[DFT (PBEsol)] BaPbF₆ (barium hexafluoroplumbate(IV)) in R3̄, no. 148: lowest optical phonon at the zone centre (negative if imaginary) = 81.24 cm⁻¹, mean electronic relative permittivity = 2.779, long-wavelength refractive index (mean over directions) = 1.667, birefringence (extraordinary less ordinary index) = 0.068
[r2SCAN meta-GGA] AlN (aluminium nitride) in R3m, no. 160: lowest optical phonon at the zone centre (negative if imaginary) = 144.4 cm⁻¹, mean electronic relative permittivity = 4.246, long-wavelength refractive index (mean over directions) = 2.061, birefringence (extraordinary less ordinary index) = 0.018; vs lab value: AlN (P63mc): electronic permittivity 4.6, refractive index 2.15 (infrared)
[optPBE-vdW] In₃Al₂AsSb₄ in R3m, no. 160, 2 GPa: lowest optical phonon at the zone centre (negative if imaginary) = 24.08 cm⁻¹
[HSE06 hybrid DFT] TiPt₂Cu in I4/mmm, no. 139: lowest optical phonon at the zone centre (negative if imaginary) = 114.6 cm⁻¹